With PBEsol, we obtain for KYHfTiO6 (F-43m) an electron effective mass m* of 0.50 m₀.

Calculations on LuZnSn2 (P4/nmm) with PET-OMAD-S (machine-learned potential) yield a single-crystal elastic constant C44 of 36.58 GPa, a polycrystalline Poisson's ratio ν (Hill average) of 0.316, a speed of sound (longitudinal, polycrystalline) of 3.548 km/s, a polycrystalline transverse sound velocity of 1.842 km/s and a Debye temperature from elastic constants of 219.9 K.

Calculations on Ni5Cu (P4/mmm) with EV93 yield a density of states within about 0.2 eV of the Fermi energy of 1.417 states/eV per atom, a spin polarization around the Fermi energy of -76.52 % and a largest single-site spin moment (m_max) of 0.691 Bohr magnetons.

Calculations on Sb4As2TeS3 (Cm) (+1.6% strain along [010], no Poisson relaxation) with r²SCAN+D3(BJ) yield a calculated lowest direct bandgap of 0.409 eV.

With HSE06, we obtain for Cd2Sn3O8 (C2/m) a calculated band-gap energy of 2.9 eV.

With v2-sregTM, we obtain for SrLaRu2Ge2 (P4mm) a density of states within about 0.2 eV of the Fermi energy of 0.751 states/eV per atom.

Calculations on pilsenite (Bi4Te3) (R-3m) with HSE12s yield a calculated band-gap energy of 0.0 eV.

With HSE06, we obtain for VPt3 (P63/mmc) (no spin) a calculated band-gap energy of 0.0 eV.

With TPSS, we obtain for ScInTa2O8 (P2) a calculated band-gap energy of 3.8 eV.

With LDA, we obtain for cubic Mn3Ga (Fm-3m) a calculated band-gap energy of 0.0 eV. Experimentally, Mn3Ga (tetragonal DO22, I4/mmm) has a band gap of 0 eV (a metal, no gap).

With mBEEF, we obtain for TiMnFe2Ir2Al2 (P-4m2) a magnetic moment per atom of 0.9 μ_B/atom.

Calculations on NaAg2AlBr6 (Fm-3m) with PBEsol yield an electron effective mass m* of 0.26 m₀.

Calculations on W2Nb2C3 (C2/m) (on the lattice of Ta2Nb2C3) with r2SCAN yield a calculated band-gap energy of 0.0 eV.

With PBEsol, we obtain for USbSe (P4/nmm) an E_f of -0.7 eV atom⁻¹.

Calculations on Ta2AgTe4 (P3m1) with r²SCAN+rVV10 yield an E_f of -0.3 eV atom⁻¹.

With r²SCAN+D3(BJ), we obtain for NbWMoSe6 (Cm) (-3% biaxial strain in the (010) plane) a density of states within about 0.2 eV of the Fermi energy of 0.392 states/eV per atom, a strain energy per atom of 15.41 meV per atom and a mean in-plane stress (negative in compression) of -4.189 GPa.